Computed values

RbCdF2Cl in P4mm was studied in GGA-PBEsol, where its one-third of the trace of the high-frequency dielectric tensor equals 2.546, its directionally averaged long-wavelength refractive index equals 1.596 and its ne − no equals 0.046. Fr2Ag2TiTe4 in C222 was studied in r²SCAN, where its one-third of the trace of the high-frequency dielectric tensor equals 5.831 and its directionally averaged long-wavelength refractive index equals 2.415.